PET-OMat-S (machine-learned potential) predicts that CaMg$_{2}$Ge$_{2}$ (I4/mmm) has a lowest optical phonon frequency at Γ (imaginary shown as negative) of 76.17 1/cm.